PBE0@PBE gives AlBaSiH [P3m1, no. 156] (-2.4% strain applied along the [0001] axis) a calculated bandgap energy of 1.66 eV. HSEsol predicts that AlBP$_2$ [P$\bar{4}$m2, no. 115] has a calculated bandgap energy of 1.25 eV.